Simulation summary

With transition-state theory on optB88-vdW//r²SCAN+rVV10, we obtain for butanethiol adsorbed on α-cristobalite SiO2(101) with 4.9 NH2 per nm² (1.63 nm² cell) (remark: not checked against measurements; the slab has a lower form; the surface is metastable, as it has a lower form) an Arrhenius desorption activation energy of the intact molecule at 250 °C of 0.69 eV, a log10 k_des (k_des in s⁻¹) for desorption of the intact molecule at 150 °C of 8.8, a log10 k_des (k_des in s⁻¹) for desorption of the intact molecule at 250 °C of 10.4, a log10 k_des (k_des in s⁻¹) for desorption of the intact molecule at 350 °C of 11.5 and a log10 k_des (k_des in s⁻¹) for desorption of the intact molecule at 450 °C of 12.2.